Computed values

- MoMgO4 [No. 63], neutral Cu interstitial (Cu_i), 36-atom cell, from the pure elements: hybrid DFT (HSE06) formation enthalpy 2.07 eV
- Ga3In4P2As5 [No. 160], neutral As-site vacancy (V_As) (site 4 of 5), 42-atom cell, from the pure elements: DFT-PBEsol formation enthalpy 2.01 eV
- Ca2RhPdSn4 [Amm2], neutral Ca-on-Rh antisite, 32-atom cell, from the pure elements: SevenNet-0 (machine-learned potential) (remark: doubtful: it relaxed to a cell whose proportions differ from the given one's by over 8%) formation enthalpy 1.40 eV
- NbTi [No. 139], neutral Ti-on-Nb antisite defect (Ti_Nb) (site 2 of 2), 32-atom cell, Ti-rich: DFT-PBEsol formation enthalpy 0.09 eV
- Ga6Ag [No. 123], neutral Ga-site vacancy (V_Ga) (12-fold site), 28-atom cell, Ga-rich: DFT-PBEsol formation enthalpy 0.32 eV
- HfAg2RbCsSe4 [No. 3], neutral Ag-site vacancy (V_Ag) (site 1 of 2), 36-atom cell, from the pure elements: PET-OMAD-S (machine-learned potential) formation enthalpy 0.76 eV
- HgC4N2H4Br2 [No. 12], neutral N-site vacancy (V_N), 26-atom cell, from the pure elements: SevenNet-l3i5+D3(BJ) (machine-learned potential) formation enthalpy 1.01 eV
- W3NbSe6Te2 [No. 6], neutral Te-on-Se antisite defect (Te_Se) (site 3 of 6), 24-atom cell, from the pure elements: rVV10 formation enthalpy 0.68 eV
- La6Ge2AsTe3 [No. 2], neutral La-site vacancy (V_La) (next to 2 As, 1 Ge and 3 Te), 36-atom cell, from the pure elements: hybrid DFT (HSE06) (remark: doubtful: it includes the strain energy of another functional's geometry) formation enthalpy 4.33 eV
- Sn2CaSb [No. 123], neutral Sn self-interstitial (Sn_i), 32-atom cell, from the pure elements: hybrid DFT (HSE06) (remark: doubtful: it includes the strain energy of another functional's geometry) formation enthalpy 1.54 eV
- Fe15Si [No. 221], neutral Si-on-Fe antisite defect (Si_Fe) (site 1 of 4), 32-atom cell, Fe-rich: PET-OMat-S (machine-learned potential) formation enthalpy 0.09 eV
- W3VCN3 [No. 156], neutral N self-interstitial (N_i), 32-atom cell, from the pure elements: DFT (LDA) (remark: doubtful: it includes the strain energy of another functional's geometry) formation enthalpy 2.22 eV
- Zn3AuSr4 [No. 25], neutral Xe interstitial (Xe_i), 32-atom cell, from the pure elements: DFT (r2SCAN) formation enthalpy 2.99 eV
- Be4B [No. 129], neutral B-site vacancy (V_B), 40-atom cell, B-rich: LAK (remark: doubtful: it includes the strain energy of another functional's geometry) formation enthalpy 2.32 eV
- Ga4Cr [No. 229], neutral Cr-on-Ga antisite defect (Cr_Ga), 25-atom cell, Ga-rich: DFT (r2SCAN) (remark: doubtful) formation enthalpy 2.57 eV
- PtLaMgGe2 [No. 119], neutral La-on-Mg antisite defect (La_Mg), 25-atom cell, from the pure elements: vdW-DF3-opt2 (remark: doubtful: it includes the strain energy of another functional's geometry) formation enthalpy 0.98 eV